orthorhombic Si2CN4(100) covered by NaCl-type lanthanum bismuthide (100) by r2SCAN+rVV10 with HSE06 band edges (remark: this method failed a lab check: a barrier's change between two metals on one substrate) => electron injection barrier 2.99 eV, hole injection barrier 2.78 eV
P63/mmc Ru2B3(10-10) on I-42d CdGeAs2(101) by r2SCAN+rVV10 with HSE06 band edges (remark: this method failed a lab check: a barrier's change between two metals on one substrate) => electron injection barrier 0.30 eV, hole injection barrier 0.16 eV
tungsten disilicide–cadmium sulfide (0001) interface by r2SCAN with HSE06 band edges (remark: this method failed a lab check: a barrier's change between two contacts on one III–V crystal; this method failed a lab check: a barrier's change between two nitrides or other such compounds on Si or Ge) => electron injection barrier -0.07 eV, hole injection barrier 2.24 eV
rhombohedral copper aluminum oxide (11-20) covered by orthorhombic Hf3AlN(001) by r2SCAN+rVV10 with HSE06 band edges (remark: this method failed a lab check: a barrier's change between two metals on one substrate) => electron injection barrier 0.73 eV, hole injection barrier 2.77 eV